DFT results

At the DFT (PBE) level, GaAlCu2O4 in P-3m1 (remark: doubtful) shows a hole eff. mass (directional harmonic avg.) of 4.285 m_0.
According to DFT (PBEsol), MoZrNb2O8 in Pmm2 (+3% uniaxial deformation along [010], cell otherwise fixed) (remark: doubtful) has a strain-induced change in total energy of 10.49 meV/atom.
According to LDA+U, TiHfPb2O6 in Fm-3m (under uniaxial strain of -1.2% in the [110] direction) has a theoretical energy gap of 2.45 eV.
According to DFT-LDA, MoWS3Se in P3m1 has an electron effective mass of 0.53 m_0.
At the PET-MAD-S 1.6 (machine-learned potential) level, 14H-SiC in P3m1 ((0001)-plane biaxial strain: -1.2%) shows a strain-induced change in total energy of 5.344 meV/atom and a mean biaxial stress (tension positive) of -6.979 GPa.
According to PET-OMat-S (machine-learned potential), CuPt-ordered InGaSb2 in R3m (-1% biaxial strain in the (0001) plane) has a strain-induced change in total energy of 1.762 meV/atom and a mean biaxial stress (tension positive) of -0.869 GPa.
According to SevenNet-0 (machine-learned potential), Sr2ScNbO6 in P4/mmm has a ΔHf of -3.07 eV/atom.
According to DFT-LDA, GaAlAsSb in R3m (at 1 GPa) has a volume per atom of 25.0 Å^3/atom.
At the PET-OMAD-S (machine-learned potential) level, Bi2Hg3 in P-3m1 (remark: doubtful: it relaxed to a cell whose proportions differ from the given one's by over 8%) shows an arithmetic mean of the Voigt and Reuss shear moduli of 5.16 GPa, a Hill-averaged Young's modulus of 14.71 GPa, an elastic stiffness constant C11 of 43.47 GPa, an elastic stiffness constant C12 of 35.18 GPa, an elastic stiffness constant C13 of 30.97 GPa and an elastic stiffness constant C33 of 31.43 GPa.
According to PBE+U, MnAg3Li5O6 in Cc has a ΔHf of -1.52 eV/atom.
At the DFT (PBEsol) level, Zr2PbCGe2 in I-4m2 shows a volume per atom of 21.9 Å^3/atom.
According to AM05, Pb2GeSiO8 in I-4 (remark: doubtful: it includes the strain energy of another functional's geometry) has a ΔHf of -1.47 eV/atom.
At the SCAN level, Pb3SnSe3Te in Pm (remark: doubtful: it includes the strain energy of another functional's geometry) shows a ΔHf of -0.45 eV/atom.
At the EAM (force field) level, CuCoFe in P3m1 shows an arithmetic mean of the Voigt and Reuss shear moduli of 45.06 GPa, a Hill-averaged Young's modulus of 122.2 GPa, an elastic stiffness constant C11 of 239.9 GPa, an elastic stiffness constant C12 of 108.4 GPa, an elastic stiffness constant C13 of 78.28 GPa and an elastic stiffness constant C33 of 263.9 GPa.
According to PET-OMat-S (machine-learned potential), ZnAl4 in R-3m (remark: without LO-TO splitting) has a highest phonon wavenumber at q = 0 (without LO–TO splitting) of 302 cm^-1.
According to DFT (PBE), PtW in Pmma ((100)-plane biaxial strain: -2%) has a N(E) within ~0.2 eV of EF of 0.667 states/eV per atom, a mean magnitude of the group velocity on the Fermi surface of 4.005 10⁵ m/s, a strain-induced change in total energy of 25.59 meV/atom and a mean biaxial stress (tension positive) of -13.77 GPa.
According to DFT (PBE), ZnO in P42/mnm (+0.5% biaxial strain in the (001) plane) has a strain-induced change in total energy of 0.208 meV/atom and a mean biaxial stress (tension positive) of 0.677 GPa.
According to DFT (PBE), Nb3TaN4 in R-3m (2 GPa) has a lattice parameter along the a axis of 3.123 angstrom, a lattice constant c of 30.47 angstrom, a theoretical density of 9.978 g/cc, an avg. NN distance rNN of 2.196 angstrom, a minimum first-shell distance around N of 2.185 angstrom and a d_max from N to its first coordination shell of 2.231 angstrom.
At the DFT-LDA level, MoCrCaO6 in P312 (using the CaTiMoO6 cell parameters) shows a theoretical energy gap of 0.00 eV.
According to SevenNet-l3i5+D3(BJ) (machine-learned potential), Mg2CaAs2 in P-3m1 has an elastic stiffness constant C44 of 38.52 GPa, a Poisson's ratio (Hill) of 0.261, a longitudinal acoustic velocity (polycrystalline average) of 5.363 km s⁻¹, an isotropic aggregate VS of 3.049 km s⁻¹ and a Debye temperature from elastic constants of 356.5 K.
According to DFT-LDA, Ca2H3PO6 in P-62m (under uniaxial strain of +3.6% in the [0001] direction) has a strain-induced change in total energy of 4.224 meV/atom and a longitudinal stress in uniaxial tension (+) or compression (−) of 3.819 GPa.
According to DFT-LDA, Cd5SeTe4 in Imm2 has a volume per atom of 31.9 Å^3/atom.
At the DFT (PBE) level, GeBiGaSe4 in I-4m2 (at 4 GPa) shows a lattice parameter along the a axis of 5.593 angstrom, a lattice constant c of 10.62 angstrom, a theoretical density of 6.674 g/cc, an avg. NN distance rNN of 2.688 angstrom, a minimum first-shell distance around Ga of 2.550 angstrom and a d_max from Ga to its first coordination shell of 2.804 angstrom.
At the r2SCAN meta-GGA level, SnGe3 in P-6m2 ((0001)-plane biaxial strain: +1%) shows a lattice parameter along the a axis of 4.215 angstrom, a lattice constant c of 13.63 angstrom, a theoretical density of 5.329 g/cc, an avg. NN distance rNN of 2.504 angstrom, a minimum first-shell distance around Sn of 2.609 angstrom and a d_max from Sn to its first coordination shell of 2.843 angstrom.